formula & symmetry & theory & result \\
\hline
orthorhombic Pd$_{3}$O$_{4}$ & Cmmm, #65 & optB86b-vdW+U & calculated band gap E$_{g}$ 0.00 eV \\
trigonal Rb$_{3}$Cl$_{2}$Br & P$\bar{3}$m1, #164 & HSE06 & calculated min. direct gap 5.616 eV \\